[HSE06-D3(BJ)//r²SCAN+rVV10 with a ωB97M-V cluster correction] Si(110) with a single hydrogen atom chemisorbed on each first-layer silicon atom, etch step (*Si)(*SiH)SiF2 + HCl(g) → (*Si)SiClF2 + *SiH2 (HCl breaking the Si-Si chain bond; once the site has reacted with 1 HF), 1.25 nm² surface cell (remark: r2SCAN+rVV10 missed its lab check on barriers): energy barrier from the adsorbed reactants to the transition state = 1.61 eV, energy of the transition state with respect to the infinitely separated reactants = 1.41 eV, ΔE‡_rev = 1.45 eV
[r²SCAN+rVV10] amorphous SiO2 with 4.1 OH per nm², carrying the product of Ru(chd)(CO)3 → Ru(chd)(CO)2* + CO, reaction Ru(chd)(CO)2* + H2 → Ru(chd)(CO)(H2)* + CO (with the co-reactant's H-H bond parted), 1.45 nm² supercell (remark: not checked against measurements; a higher saddle may lie on the way; one patch of a glass that a learned potential made; the precursor's own reaction is doubtful; the slab has a lower form): Ea from the adsorbed state = 1.35 eV, energy of the transition state with respect to the separated reactants = 1.34 eV, maximum barrier from a local minimum on the reaction path = 1.63 eV